Calculated properties

Q: What does DFT-PBEsol give for Y2ScIn2 (#71)?
A: The resistivity at 300 K is 69.5 μΩ cm.

Task: estimate the DFT-PBEsol result for HfTaN (#156).
Answer: resistivity at 300 K 21.0 μΩ cm

Task: estimate the DFT (r2SCAN) result for ZrIn2Zn (#139).
Answer: resistivity at 300 K 29.3 μΩ cm

Q: What does DFT-PBEsol give for LiAg2Si (#225) (on the lattice of LiCu2Si)?
A: The resistivity at 300 K is 3.1 μΩ cm.

Task: estimate the DFT (r2SCAN) result for TiNb2V2N5 (P3m1) (remark: doubtful).
Answer: resistivity at 300 K 58.5 μΩ cm

Task: estimate the DFT-PBEsol result for Mg6SnAl (P4/mmm).
Answer: resistivity at 300 K 7.6 μΩ cm

Q: What does DFT (r2SCAN) give for TiRu3B (#221)?
A: The resistivity at 300 K is 16.7 μΩ cm.

Q: What does DFT-PBEsol give for LuCu2 (#227) (remark: doubtful: differences from other cells or methods may come from unequal k-meshes, smearings or other settings)?
A: The resistivity at 300 K is 41.9 μΩ cm.

Task: estimate the DFT (r2SCAN) result for CuRh3 (#123).
Answer: resistivity at 300 K 6.5 μΩ cm

Task: estimate the DFT-PBEsol result for Y2ZnAl (P4/mmm).
Answer: resistivity at 300 K 39.2 μΩ cm

Q: What does DFT (r2SCAN) give for rutile-type iridium(IV) oxide (+1% uniaxial strain along [100])?
A: The resistivity at 300 K is 8.6 μΩ cm.
Measurements on unstrained IrO2 (rutile, P42/mnm) find a resistivity of 35 μΩ cm (bulk).

Task: estimate the DFT-PBEsol result for molybdenum monoarsenide (#129) (on the lattice of MoSi).
Answer: resistivity at 300 K 12.1 μΩ cm

Q: What does DFT (r2SCAN) give for VWIrAu (Pmmm)?
A: The resistivity at 300 K is 21.6 μΩ cm.

Q: What does DFT (r2SCAN) give for ZrNbAl4 (F-43m)?
A: The resistivity at 300 K is 20.1 μΩ cm.

Task: estimate the DFT (r2SCAN) result for ZrNiGeSi (#31).
Answer: resistivity at 300 K 58.9 μΩ cm

Task: estimate the DFT (r2SCAN) result for NbV5 (#164) (remark: doubtful).
Answer: resistivity at 300 K 48.5 μΩ cm

Q: What does DFT (r2SCAN) give for TiCuAl2 (#123)?
A: The resistivity at 300 K is 10.9 μΩ cm.

Q: What does DFT (r2SCAN) give for Ru3CuAl4 (#47)?
A: The resistivity at 300 K is 6.0 μΩ cm.

Task: estimate the DFT (r2SCAN) result for Ti3SnN2 (#194).
Answer: resistivity at 300 K 62.7 μΩ cm

Q: What does DFT-PBEsol give for Pd4AuCuSn2 (#38)?
A: The resistivity at 300 K is 14.6 μΩ cm.

Q: What does DFT-PBEsol give for V2CSi (Pmn21) (on the lattice of Mo2CSi)?
A: The resistivity at 300 K is 43.4 μΩ cm.

Task: estimate the DFT-PBEsol result for HfPd5Zn (#123) (on the lattice of NbPd5Zn).
Answer: resistivity at 300 K 11.1 μΩ cm

Task: estimate the DFT-PBEsol result for Zr3MoC2N2 (P-6m2).
Answer: resistivity at 300 K 37.5 μΩ cm

Task: estimate the DFT (r2SCAN) result for TaNbPt (#69).
Answer: resistivity at 300 K 44.4 μΩ cm